rutile-type SiO2 by SevenNet-l3i5 (machine-learned potential) => ΔE relative to I-42d 199.5 meV atom⁻¹
Fe3CoNi8 [P2/m] by MACE-MPA-0 (machine-learned potential) => K_0 206 GPa
Hf3SSe3Te2, ultrathin sheet by optB88-vdW (remark: doubtful) => ionization potential (IP) 5.09 eV
lithium tantalum niobium oxide (Li2TaNbO6) [R-3] by GLLB-SC => calculated VBM–CBM gap 5.32 eV
lutetium indium gallium oxide (Lu2InGaO6) [P-6m2] by DFT-r2SCAN => harmonic mean of the directional hole effective masses 1.282 m_e
ScB3N4 [P-6m2] by vdW-DF (remark: doubtful: it includes the strain energy of another functional's geometry) => formation energy per atom -0.06 eV atom⁻¹
H4ScNF4 [I4/mcm] by DFT (LDA) => CBM effective mass 0.50 m_e
rutile (TiO2), -0.5% (001) biaxial strain by DFT-PBEsol => elastic strain energy 0.635 meV atom⁻¹, average in-plane stress (σ_xx + σ_yy)/2 (tensile > 0) -1.843 GPa